Computed values

According to SevenNet-l3i5 (machine-learned potential), Al₃CuRu₂ (P4/mmm) has a bulk modulus of 149 GPa.
At the MACE-MPA-0 (machine-learned potential) level, Zr2Sn (I4/mcm) shows a bulk modulus of 101 GPa.
According to DFT (PBEsol), HgCd₃Se₂STe (Cm) has a bulk modulus of 49 GPa.
According to PET-MAD-S 1.6 (machine-learned potential), Mg₂Be₂STe₃ (Pmm2) has a bulk modulus of 48 GPa.
At the PET-OMat-S (machine-learned potential) level, Y₂BaSi₆ (R-3m) shows a bulk modulus of 65 GPa.
At the MACE-MPA-0 (machine-learned potential) level, zinc orthosilicate (Zn₂SiO₄) (Cmmm) shows a bulk modulus of 164 GPa.
At the DFT (PBEsol) level, In₃Co₂Hf₃ (P-62m) shows a bulk modulus of 135 GPa.
At the DFT (PBEsol) level, Al₂In₃As₃Sb₂ (R3m) shows a bulk modulus of 54 GPa.
According to PET-OMat-S (machine-learned potential), ordered Sn₀.₅Si₀.₅O₂ (P2/c) has a bulk modulus of 216 GPa.
According to DFT (PBEsol), ordered TaAs₀.₇₅P₁.₂₅ (P1) has a bulk modulus of 164 GPa.
According to MACE-MPA-0 (machine-learned potential), K4LiI5 (R-3m) has a bulk modulus of 13 GPa.
At the r2SCAN meta-GGA level, FeInCaF₆ (P312) shows a bulk modulus of 30 GPa.
At the PET-OMat-S (machine-learned potential) level, Cu2P (Fm-3m) shows a bulk modulus of 115 GPa.
According to MACE-MPA-0 (machine-learned potential), Ta₂AlLuO₈ (Imm2) has a bulk modulus of 195 GPa.
At the HSE06 hybrid DFT level, PbMn₃ (P6₃/mmc) shows a bulk modulus of 52 GPa.
According to MACE-MPA-0 (machine-learned potential), magnesium metasilicate (MgSiO₃) (Ibam) has a bulk modulus of 124 GPa. In the lab, MgSiO3 (perovskite, Pnma) shows a bulk modulus of 258 GPa (powder, static compression XRD).
At the MACE-MPA-0 (machine-learned potential) level, Mg₂BaP₂O₈ (P-3) shows a bulk modulus of 63 GPa.
According to DFT-LDA, ZnCd3STe3 (P3m1) has a bulk modulus of 48 GPa.
According to HSE12s, ordered MgSb₁.₅As₀.₅ (C2) has a bulk modulus of 34 GPa.
According to rVV10, Bi₃SbSe₂Te₄ (Pm) has a bulk modulus of 34 GPa.
At the DFT (PBEsol) level, Ni₂SrF₆ (P-31m) shows a bulk modulus of 78 GPa.
According to DFT (PBEsol), InZnCa (I4/mmm) has a bulk modulus of 42 GPa.
At the PET-OMat-S (machine-learned potential) level, CdPd₂La (R-3m) shows a bulk modulus of 67 GPa.
According to DFT (PBEsol), Sc2RuMg2 (I4/mmm) has a bulk modulus of 64 GPa.
According to DFT (PBEsol), TaV3CN (Cm) has a bulk modulus of 246 GPa.
According to DFT (PBEsol), M'-lutetium orthotantalate has a bulk modulus of 148 GPa.
According to DFT (PBEsol), GaWTaTi (F-43m) has a bulk modulus of 195 GPa.
According to PET-OMAD-S+D3(BJ) (machine-learned potential), Al₃BN₂P₂ (P-4m2) has a bulk modulus of 151 GPa.
At the HSE06 hybrid DFT level, AgPd₂As (Fm-3m) shows a bulk modulus of 140 GPa.
According to HSE06 hybrid DFT, CuRh₂Ta (Pmmm) has a bulk modulus of 228 GPa.
According to HSE06 hybrid DFT, Co3GeAl2 (P4/mmm) has a bulk modulus of 160 GPa.
At the PET-OMAD-S (machine-learned potential) level, Zn₆Ru₂CdCa₃ (R3m) shows a bulk modulus of 84 GPa.